Simulation summary

Crystal  Space group  System  Functional  Remark  Result
m-HfO₂  -  -  PBE  -  harmonic average of the effective mass of holes over crystal directions 2.442 m_e
MgO₄S  I4̄  -  HSE06@PBE  -  computed VBM–CBM gap 7.4 eV
LiNbO2  P63/mmc  +1% biaxial strain in the (11-20) plane, other dimensions held  PBEsol  -  mean NN distance 2.122 Å; shortest center-to-vertex distance in the Nb coordination polyhedron 2.129 Å; maximum first-shell bond length around niobium 2.138 Å
CuPt-ordered Ga₀.₅Al₀.₅As  R3m  -1.5% uniaxial strain along [0001]  r2SCAN  -  softest optical mode frequency at q = 0 (negative if unstable) 64.74 cm-1
PtPdNi2Si4  Pm  -0.8% biaxial strain in the (001) plane  PBEsol  -  cell length a 5.314 Å; cell parameter along the b axis 3.409 Å; unit-cell parameter c 5.849 Å; density ρ 8.325 g/cm^3; mean NN distance 2.335 Å; shortest center-to-vertex distance in the Ni coordination polyhedron 2.334 Å
Ti4Ru2CN  P-3m1  -  SevenNet-0 (machine-learned potential)  -  volume per atom 13 Å^3/atom
Hf2GeO6  Immm  -  PBEsol  doubtful  harmonic average of the effective mass of holes over crystal directions 1.011 m_e
chalcopyrite CuGaSe₂  -  at 2 GPa  PBEsol  -  volumetric strain -2.599 %
GeSbZr  P4/nmm  -  PBEsol  -  density of states N(E) averaged over approximately EF ± 0.2 eV 0.344 states/eV per atom
monoclinic ZrO2  P21/c  +2% uniaxial strain along [001]  PBE  doubtful  harmonic average of the effective mass of holes over crystal directions 2.551 m_e
BiKO₆Ti₂  P4/mmm  on the lattice of KBiZr2O6  mBJ  doubtful  harmonic average of the effective mass of holes over crystal directions 1.942 m_e
O₆PbSnTi₂  R32  -  PBE  -  formation enthalpy -2.3 eV/atom
AsCa₃O₈P  R3m  +2% uniaxial strain along [11-20]  PBE  -  computed minimum direct band gap 4.312 eV
HfZrAu2Al2  P-62m  -  revTPSS  -  density of states N(E) averaged over approximately EF ± 0.4 eV 0.456 states/eV per atom
GeSi3O8  C2  -  PBE  -  harmonic average of the effective mass of holes over crystal directions 2.381 m_e
AsBrPbSr  Pmm2  at 1.5 GPa  PBE+D3  doubtful: it relaxed to a cell whose proportions differ from the given one's by over 8%  effective mass of electrons 0.83 m_e